DFT results

Calculations on a sheet of Ge2SSe (Pmc21) (3 layers) with LDA yield a conduction-band effective mass of 1.83 m₀. Calculations on AgZn2BO4 (I222) with PBEsol yield a conduction-band effective mass of 0.27 m₀. With PBEsol, we obtain for MgSeO4 (#82) a conduction-band effective mass of 0.70 m₀. Calculations on Sn2SiGeN4 (#8) with HSE06 yield a conduction-band effective mass of 0.29 m₀. With HSE12s, we obtain for a sheet of W2Mo3S2Se8 (Cm) (2 layers) a conduction-band effective mass of 0.42 m₀. Calculations on ZrSnS4 (#74) with rSCAN yield a conduction-band effective mass of 0.26 m₀. With MGGAC, we obtain for Sn2BO3Br (P321) a conduction-band effective mass of 0.77 m₀. With r²SCAN, we obtain for Pb2SnSeTe2 (#156) (remark: doubtful) a conduction-band effective mass of 0.14 m₀. With PBEsol+D3, we obtain for a sheet of GaAlS3 (Cmc21) (1 layer) a conduction-band effective mass of 0.32 m₀. With rev-vdW-DF2, we obtain for a 2D sheet of AsP5 (#8) (2 layers) a conduction-band effective mass of 0.17 m₀. With r2SCAN+D3(BJ), we obtain for ZrSeHI (#160) a conduction-band effective mass of 0.84 m₀. With HSE06, we obtain for CaCd2TeO6 (#146) a conduction-band effective mass of 0.31 m₀.